DFT results

Mg at the Σ3 (111)[1-10] symmetric tilt grain boundary (coherent twin) in fcc Al, 1.21 solute atoms per nm² by PBEsol (remark: the same calculation in r2SCAN missed its lab check; the solute's site lies off the boundary plane) -> solute segregation energy from its most stable site in bulk Al to the most favourable segregation site (negative for exothermic segregation) -0.03 eV